[G0W0 with the Bethe-Salpeter equation (from r2SCAN)] KBC₂O₆ (C2): lowest zero-momentum exciton energy EX (G0W0/BSE) = 6.27 eV, computed exciton binding energy Eb accounted for in the optical band gap = 3.77 eV